* amorphous Ga-Zn oxide (Ga:Zn = 5:1), nearest metal to an H on metal at an O vacancy holding one H (charge +1): r2SCAN ΔSCF (remark: not checked against measurements; a learned potential made the glass; without the cell's charged background, about 0.2 eV higher per unit of positive charge; some sites include a lasting rearrangement of the glass) Ga 2p BE shift vs. the defect-free film's Ga mean (average of 24 Ga sites) 0.08 eV, lowest shift in Ga 2p core-electron binding energy (ΔCEBE) among 24 gallium sites, measured from the gallium mean in the defect-free film -0.62 eV, Ga 2p BE shift vs. the defect-free film's Ga mean (highest of 24 sites occupied by Ga) 0.66 eV
* Al2O3 layer on the (0001) surface of GaN, Ga atom (bonded to 1 H at 1.82 Å and 4 N at 1.98 to 2.06 Å; bonded to the added H; 3.4 Å into the GaN from the interface at the Ga face (0001) of GaN) at interstitial H (charge -1; 2.7 Å into the GaN from the interface at the Ga face (0001) of GaN) in a stack: r2SCAN ΔSCF on HSE06 geometries (remark: atoms' shifts narrowly missed their lab check; one small model of the interface; the glass has partly ordered) XPS binding-energy shift of Ga 2p from the same atom's defect-free value -0.72 eV